Simulation summary

formula; symmetry; functional; cell volume per atom [Å^3/atom]
Na2Tb3Mg2Zr2B8; #164; r2SCAN+rVV10; 15.8